{"formula": "Na3Ag2Cl5", "sg": "C2/m", "case": "+1.5% uniaxial strain along [001], other dimensions held", "xc": "DFT (PBE)", "calculated lowest direct band-gap energy E_dir [eV]": 2.674}
{"formula": "monoclinic IrPt3Si4", "sg": "Pm, No. 6", "case": "(001) biaxial strain, ε = -2.25%", "xc": "DFT (PBE)", "N(E) within ~0.2 eV of E_F [states/eV per atom]": 0.241, "E_strained − E_unstrained [meV per atom]": 15.91, "mean biaxial stress (tension positive) [GPa]": -7.712}